Simulation summary

| Formula | Space group | System | Functional | Result |
|---|---|---|---|---|
| monoclinic Sn2HfS5Se | Cm | -1.5% uniaxial strain along [001] | PET-MAD-S 1.6+D3(BJ) (machine-learned potential) | lowest optical phonon at the zone centre (negative if imaginary) 41.62 cm⁻¹ |
| In2Si2O7 | C2/m | -2% uniaxial strain along [001] | hybrid DFT (HSE06) | lowest optical phonon at the zone centre (negative if imaginary) 109.0 cm⁻¹ |
| tetragonal NiMn2Cr | P4/mmm | +1.5% uniaxial strain along [100], other dimensions held | PET-OMat-S (machine-learned potential) | lowest optical phonon at the zone centre (negative if imaginary) 159.2 cm⁻¹ |
| GeMg4SeTe4 | I4/mmm | at 4 GPa | DFT (r2SCAN) | lowest optical phonon at the zone centre (negative if imaginary) -109.6 cm⁻¹ |
| monoclinic BiSbS3 | P21/m | - | DFT-PBEsol | lowest optical phonon at the zone centre (negative if imaginary) -33.17 cm⁻¹ |
| tetragonal Ni2FeMn3 | P4/mmm | -3% biaxial strain in the (110) plane | MEAM (force field) | lowest optical phonon at the zone centre (negative if imaginary) 125.0 cm⁻¹ |
| Pt6CdAg3 | Pm | +1.5% biaxial strain in the (010) plane | PET-OMAD-S (machine-learned potential) | lowest optical phonon at the zone centre (negative if imaginary) 30.95 cm⁻¹ |
| tetragonal CaCu2GeTe4 | I-42m | - | PET-OMAD-S (machine-learned potential) | lowest optical phonon at the zone centre (negative if imaginary) 17.53 cm⁻¹ |
| monoclinic ordered AgGaSe0.5S0.5Te | C2 | +1% biaxial strain in the (001) plane, other dimensions held | hybrid DFT (HSE06) | lowest optical phonon at the zone centre (negative if imaginary) 28.48 cm⁻¹ |
| rhombohedral CdPbSe2 | R-3m | -1% uniaxial strain along [0001] | DFT (r2SCAN) | lowest optical phonon at the zone centre (negative if imaginary) 57.08 cm⁻¹; mean lattice thermal conductivity at 300 K 1.170 W/(m K); lattice thermal conductivity across the c axis at 300 K 1.102 W/(m K); lattice thermal conductivity along the c axis at 300 K 1.304 W/(m K); mean lattice thermal conductivity at 300 K with a single isotope of each element 1.172 W/(m K) |
| tetragonal HfCo2Si2 | I4/mmm | +1.5% biaxial strain in the (100) plane, other dimensions held | DFT-PBEsol | lowest optical phonon at the zone centre (negative if imaginary) 133.2 cm⁻¹ |
| orthorhombic ordered In0.5Al0.5P0.5Sb0.5 | Pmm2 | - | DFT-PBEsol | lowest optical phonon at the zone centre (negative if imaginary) 30.74 cm⁻¹ |
| monoclinic Nb2LuLaO8 | Cm | +2% biaxial strain in the (001) plane | DFT (r2SCAN) | lowest optical phonon at the zone centre (negative if imaginary) -98.53 cm⁻¹; mean electronic relative permittivity 4.841; long-wavelength refractive index (mean over directions) 2.200 |
| orthorhombic ZrSc2N3 | Immm | - | PET-OMAD-S (machine-learned potential) | lowest optical phonon at the zone centre (negative if imaginary) 217.6 cm⁻¹ |
| hexagonal AlHfSi | P-62m | - | DFT-PBEsol | lowest optical phonon at the zone centre (negative if imaginary) 93.17 cm⁻¹; resistivity from phonons at 300 K (in the basal plane) 57.38 μΩ cm; resistivity from phonons at 300 K (along c) 47.28 μΩ cm; electron-phonon coupling constant λ 0.740; electrons' mean free path at 300 K 3.900 nm |
| orthorhombic PdK2Se2 | Immm | - | DFT-PBEsol | lowest optical phonon at the zone centre (negative if imaginary) 64.41 cm⁻¹ |